Simulation summary

Within r2SCAN+rVV10, F-43m AgI(110) on F-43m BN(110) is found to have a W_sep of 0.217 J/m², a smallest cross-interface atomic separation of 3.29 Å and an interfacial dipole of -0.0579 eV.
Within r2SCAN+rVV10, cubic YP (100) deposited on tetragonal Rb₂HgO₂ (001), coincidence cell 2 (remark: this method failed a lab check: work of separation) is found to have a W_sep of 0.227 J/m².